CsSn2Cl5 (I4/mcm) was studied in r2SCAN+rVV10, where its shortest Sn–Cl distance equals 2.58 angstrom and its shortest Cs–Cl distance equals 3.53 angstrom.

Cu3NbTe2Se2 (Cmm2) was studied in r2SCAN+rVV10, where its shortest Cu–Se distance equals 2.44 angstrom, its shortest Nb–Se distance equals 2.45 angstrom and its shortest Cu–Te distance equals 2.57 angstrom.

Within r2SCAN, SrNbF6 (R-3m) is found to have a shortest Nb–F distance of 1.98 angstrom and a shortest Sr–F distance of 2.41 angstrom.

Ba3Sc2O5F2 (I4/mmm) was studied in r2SCAN, where its shortest Sc–O distance equals 2.00 angstrom, its shortest Sc–F distance equals 2.43 angstrom and its shortest Ba–O distance equals 2.65 angstrom.